a-SiOₓ with x = 1.75 and one extra Rh atom, total charge -1, E_F halfway between the band edges, sample mean over cells with the metal at each cell's lowest-energy site
functional: DD-PBE0 on r2SCAN geometries
remark: not checked against measurements; the glass is a bond-switching model
solution energy (against a free Rh atom): -1.04 eV

HfB2 [P6/mmm], Y on Hf's site, rich limits set by the pure elements or spontaneous vacancies, ignoring other compounds
functional: RPBE on r2SCAN geometries
remark: not checked against measurements; may not be converged with the cell's size
solution energy (Hf-rich, Y from bulk Y): 1.18 eV
solution energy (B-rich, Y from bulk Y): -1.75 eV

Ta4N3 [I4/mmm], gallium incorporated on the tantalum sublattice, B1-derived structure with ordered vacancies, energetically preferred inequivalent site
functional: optB86b-vdW on r2SCAN geometries
remark: not checked against measurements
solution energy (against bulk Ga and bulk Ta): 2.31 eV

RuSi [Pm-3m], osmium incorporated on the silicon sublattice
functional: RPBE on r2SCAN geometries
remark: not checked against measurements; may not be converged with the cell's size
solution energy (against bulk Os and bulk Si): 3.86 eV

Rh atom inserted into amorphous SnO2, total charge +3, E_F halfway between the band edges, sample mean over cells with the metal at each cell's lowest-energy site
functional: r2SCAN meta-GGA
remark: not checked against measurements; a learned potential made the glass; charge or spin leaves the guest in some cells
solution energy (against bulk Rh): -1.74 eV
solution energy (against a free Rh atom): -7.14 eV

TaSi2 [P6222], potassium incorporated on the silicon sublattice
functional: r2SCAN meta-GGA
remark: not checked against measurements
solution energy (against bulk K and bulk Si): 6.73 eV

Hf [P63/mmc], bound vacancy–chlorine pair, relative to the vacancy-free host, Cl adjacent to 5 Hf, HCl as Cl source and H2 as by-product
functional: RPBE on rescaled r2SCAN geometries
remark: not checked against measurements
solution energy (without zero-point energy): 1.95 eV
solution energy (with zero-point energy from r2SCAN): 1.96 eV

amorphous phase of GeS2, one N2 molecule, site of lowest insertion energy in one supercell, nearest atom of the unperturbed glass 3.3 Å from its center, tightest contact N–Ge 2.98 Å
functional: r2SCAN on r2SCAN+rVV10 geometries
remark: not checked against measurements; a learned potential made the glass
solution energy (from the free gas, negative if bound): 0.04 eV

NiSi2 [Fm-3m], manganese incorporated on the silicon sublattice
functional: PBEsol on r2SCAN geometries
remark: not checked against measurements
solution energy (against bulk Mn and bulk Si): 0.17 eV

MoP [P-6m2], platinum incorporated on the molybdenum sublattice
functional: RPBE on r2SCAN geometries
remark: not checked against measurements
solution energy (against bulk Pt and bulk Mo): 2.01 eV

amorphous phase of Nb2O5, one H2O molecule, site of lowest insertion energy in one supercell, nearest atom of the unperturbed glass 2.4 Å from its center, tightest contact H–O 1.64 Å
functional: rev-vdW-DF2 on r2SCAN+rVV10 geometries
remark: not checked against measurements; a learned potential made the glass; for the intact gas, which may also react with the glass
solution energy (from the free gas, negative if bound): -1.30 eV

CoSi2 [Fm-3m], Ar at a vacancy trap on the Si sublattice, Ar with 4 Co and 6 Si neighbors, including vacancy formation, chemical potentials from gaseous Ar and pure Si
functional: r2SCAN+rVV10 on rescaled r2SCAN geometries
remark: not checked against measurements
solution energy (without zero-point energy): 7.68 eV
solution energy (with zero-point energy from r2SCAN): 7.71 eV

Ru atom inserted into amorphous CaMgSi2O6, total charge +2, E_F halfway between the band edges, sample mean over cells with the metal at each cell's lowest-energy site
functional: r2SCAN+rVV10 on r2SCAN geometries
remark: not checked against measurements; a learned potential made the glass
solution energy (against bulk Ru): 2.96 eV
solution energy (against a free Ru atom): -3.71 eV

amorphous phase of As2Se3, one NO molecule, site of lowest insertion energy in one supercell, nearest atom of the unperturbed glass 2.9 Å from its center, tightest contact N–Se 2.86 Å
functional: rev-vdW-DF2 on r2SCAN+rVV10 geometries
remark: not checked against measurements; a learned potential made the glass; the search can miss sites where the gas takes an electron or reacts
solution energy (from the free gas, negative if bound): -0.35 eV

amorphous phase of MgSiO3, one He atom, site of lowest insertion energy in one supercell, nearest atom of the unperturbed glass 2.35 Å from its center, tightest contact He–Mg 2.35 Å
functional: rev-vdW-DF2 on r2SCAN+rVV10 geometries
remark: not checked against measurements; a learned potential made the glass
solution energy (from the free gas, negative if bound): 0.06 eV

Ag atom inserted into amorphous TiO2, total charge +2, E_F halfway between the band edges, sample mean over cells with the metal at each cell's lowest-energy site
functional: r2SCAN+rVV10 on r2SCAN geometries
remark: not checked against measurements; a learned potential made the glass; charge or spin leaves the guest in some cells
solution energy (against bulk Ag): 0.44 eV
solution energy (against a free Ag atom): -2.73 eV

ZrSi2 [Cmcm], O at a vacancy trap on the Si sublattice, energetically preferred Si site, 1 Si and 2 Zr around O, vacancy creation energy counted, O supplied by H2O giving off H2, removed Si transferred to its elemental reservoir
functional: r2SCAN meta-GGA
remark: not checked against measurements
solution energy (without zero-point energy): 0.77 eV
solution energy (with zero-point energy): 0.54 eV

V2AlC [P63/mmc], bismuth incorporated on the vanadium sublattice
functional: RPBE on r2SCAN geometries
remark: not checked against measurements
solution energy (against bulk Bi and bulk V): 6.23 eV

NbAl3 [I4/mmm], Cl at a vacancy trap on the Al sublattice, lowest-energy Al site, Cl coordinated by 4 Nb and 8 Al, vacancy formation energy included, Cl referenced to Cl2 gas and Al to the pure element
functional: r2SCAN meta-GGA
remark: not checked against measurements
solution energy (without zero-point energy): 3.07 eV
solution energy (with zero-point energy): 3.08 eV

Ti atom inserted into amorphous HfAl2O5, total charge +1, E_F halfway between the band edges, sample mean over cells with the metal at each cell's lowest-energy site
functional: DD-PBE0 on r2SCAN geometries
remark: not checked against measurements; a learned potential made the glass; charge or spin leaves the guest in some cells; the glass settled further in some cells
solution energy (against a free Ti atom): -4.25 eV

Ru2Al3 [I4/mmm], silver incorporated on the aluminum sublattice, lowest-energy inequivalent site
functional: RPBE on r2SCAN geometries
remark: not checked against measurements
solution energy (against bulk Ag and bulk Al): 2.54 eV

Nb [Im-3m], interstitial Ag
functional: RPBE on r2SCAN geometries
remark: not checked against measurements
solution energy (against bulk Ag): 4.21 eV

TiTaN2 [I41/amd], cadmium interstitial, chemically ordered alloy
functional: optB86b-vdW on r2SCAN geometries
remark: not checked against measurements; it pushes an atom of Ta off its site
solution energy (against bulk Cd): 12.14 eV

IrAl [Pm-3m], titanium incorporated on the aluminum sublattice
functional: PBEsol on r2SCAN geometries
remark: not checked against measurements
solution energy (against bulk Ti and bulk Al): 0.15 eV

MoSi2 [I4/mmm], iron incorporated on the silicon sublattice
functional: r2SCAN meta-GGA
remark: not checked against measurements; may not be converged with the cell's size
solution energy (against bulk Fe and bulk Si): 1.85 eV

ScAl [Pm-3m], beryllium incorporated on the scandium sublattice
functional: optB86b-vdW on r2SCAN geometries
remark: not checked against measurements; may not be converged with the cell's size
solution energy (against bulk Be and bulk Sc): 1.65 eV

Mo2C [Pbcn], gallium incorporated on the molybdenum sublattice, element-rich limits at μ_i = μ_i(pure element) or where a vacancy formation energy reaches zero, other compounds neglected
functional: PBEsol on r2SCAN geometries
remark: not checked against measurements
solution energy (Mo-rich, Ga from bulk Ga): 1.80 eV
solution energy (C-rich, Ga from bulk Ga): 1.49 eV

W [Pm-3n], iodine interstitial, minimum-energy I site, 9 W in the coordination shell, W dislodged from host lattice sites, I2 as source gas
functional: r2SCAN meta-GGA
remark: not checked against measurements; the small cell strains the interstitial, raising its energy
solution energy (without zero-point energy): 12.09 eV
solution energy (with zero-point energy): 12.13 eV

ZrB2 [P6/mmm], Cl at a vacancy trap on the Zr sublattice, Cl coordination: 4 B + 2 Zr, incl. E_f of the Zr vacancy, μ_Cl from Cl2(g), μ_Zr from elemental Zr
functional: r2SCAN+rVV10 on rescaled r2SCAN geometries
remark: not checked against measurements
solution energy (without zero-point energy): 8.95 eV
solution energy (with zero-point energy from r2SCAN): 8.98 eV

an extra La atom in amorphous TaN, relaxed from the largest voids, mean over sites
functional: RPBE on r2SCAN geometries
remark: not checked against measurements; a learned potential made the glass; an estimate, as the glass settled further at some sites
solution energy (against bulk La): -0.02 eV

TiN [Fm-3m], gallium incorporated on the nitrogen sublattice
functional: RPBE on r2SCAN geometries
remark: not checked against measurements
solution energy (against bulk Ga and N2): 6.66 eV

Na atom inserted into amorphous Ni50Ta50, relaxation started from the biggest holes in the network, averaged over sites
functional: PBEsol on r2SCAN geometries
remark: not checked against measurements; a learned potential made the glass
solution energy (against bulk Na): 3.34 eV
solution energy at the easiest hop's saddle (against bulk Na): 5.07 eV